{"formula": "the gas-phase dissociative electron attachment e⁻ + pyrazine → C4H3N2⁻ (SMILES [c]1cnccn1) + H", "xc": "PBE0-D3(BJ)//ωB97X-D3(BJ)", "remark": "not checked against measurements", "thermochemical threshold energy at 0 K [eV]": 3.41}
{"formula": "silanol-terminated SiO₂(101) in the α-cristobalite structure, α_OH = 4.9 OH/nm² (single silanols only)", "case": "reaction O-SiH2(NEt2)* → O-SiH2(NHEt)* + CH2=CH2 (alkene elimination; following O-H* + SiH2(NEt2)2 → O-SiH2(NEt2)* + HNEt2; the grafted Si is bonded to one O of the surface), cell cross-section 1.63 nm² parallel to the surface", "xc": "HSE06-D3(BJ)//r²SCAN+rVV10", "remark": "not checked against measurements", "reaction energy (to the separated products) [eV]": 0.91, "reaction energy (to the adsorbed products, before desorption) [eV]": 0.91, "desorption energy of the gaseous product [eV]": 0.00}
{"formula": "amorphous In-Ga oxide (In:Ga = 1:2)", "case": "Ga atom (bonded to 5 O; 3.68 Å from the defect) at interstitial H (charge -1; as a hydroxyl; nearest metals In at 2.6 Å, In at 2.7 Å, Ga at 2.9 Å, Ga at 3.0 Å and Ga at 3.2 Å)", "xc": "r2SCAN", "remark": "not checked against measurements; a learned potential made the glass; metals trap two of the electrons, and in HSE06 such forms are almost never as stable as charge +1; includes a lasting rearrangement of the glass; without the cell's charged background, about 0.2 eV higher per unit of positive charge; with the core hole its sign may differ", "initial-state Ga 1s binding-energy shift (relative to its element's mean in the defect-free film) [eV]": 0.10, "initial-state Ga 1s binding-energy shift (relative to the same atom without the defect) [eV]": 0.08}
{"formula": "Ru(0001), with a quarter layer of O in hcp hollows (2×2)", "case": "reacted GeCl4 (split into Cl2Ge (on O and Ru) and 2 × Cl (on Ru)), coverage 0.99 per nm²", "xc": "r²SCAN on r²SCAN+rVV10 geometries", "remark": "other products may be lower", "work function with the adsorbate [eV]": 5.56}